1. monoclinic Hf2ZrTiSe8 [C2/m], two-dimensional structure, 1-layer: HSE12s EA 5.14 eV
2. rhombohedral YAlCO [R-3m]: r2SCAN meta-GGA average electron effective mass 0.39 m₀
3. orthorhombic Pd2Cu3Ga8 [Cmmm]: GGA-PBEsol DOS near E_F (about ±0.4 eV) 0.318 states/eV per atom
4. orthorhombic SrZnOTe [Cmc21]: r2SCAN meta-GGA ΔH_f -1.79 eV atom⁻¹
5. orthorhombic In2Ga2Al3Sb7 [Imm2], neutral gallium on the indium site (Ga_In), 28 atoms per supercell, pure elements as reference: HSE06 hybrid DFT ΔE_f -0.04 eV
6. monoclinic Hf3S2Se2Te2 [C2], two-dimensional structure, 2L: DFT-LDA EA 5.26 eV
7. Al8P7As [Amm2], neutral P vacancy (site 2 of 5), 32-atom cell: r2SCAN meta-GGA (remark: doubtful) calculated largest energy gap near the Fermi level 1.047 eV
8. orthorhombic MgZnO2 (100) [Pmma], 6.4-Å-thick slab: r2SCAN meta-GGA EA 2.47 eV
9. rhombohedral Sc4Ir3 (0001) [R-3m], 14.6-Å-thick slab: HSE12s DOS near E_F (about ±0.2 eV) 0.584 states/eV per atom
10. A15 triniobium aluminide, substitutional rhodium impurity at the aluminum site (Rh_Al), sublattice concentration 1/8: r2SCAN+SOC DOS near E_F (about ±0.4 eV) 1.079 states/eV per atom
11. monoclinic LuNbO4 (lutetium orthoniobate) [C2/m], (001) slab, 13.5-Å-thick slab: r2SCAN+D3(BJ)-ATM+SOC (remark: doubtful: it includes the strain energy of another functional's geometry) E_surf 1.22 J/m^2
12. monoclinic Sn2Ge3SeTe4 [Cm], neutral tellurium vacancy defect (Vac_Te) (site 1 of 4), 30 atoms per supercell, pure elements as reference: r2SCAN meta-GGA (remark: doubtful: it includes the strain energy of another functional's geometry) ΔE_f 2.59 eV
13. cubic Cs2PtF6 (caesium hexafluoroplatinate(IV)) [Fm-3m], (110) slab, 9.5-Å-thick slab: vdW-DF-C09 calculated lowest direct bandgap 2.403 eV
14. monoclinic KAgCdS2 [P2/c]: HSE06 hybrid DFT lattice constant a 7.140 Å, unit-cell edge length b 5.746 Å, c 6.940 Å
15. tetragonal TiCo2Ni3Al4 [P4mm], substitutional lead impurity at the aluminum site (Pb_Al) (site 3 of 4), sublattice concentration 1/16: GGA-PBEsol energy of substitution 2.90 eV
16. layered LiMoO2 [R-3m]: HISS DOS near E_F (about ±0.4 eV) 0.198 states/eV per atom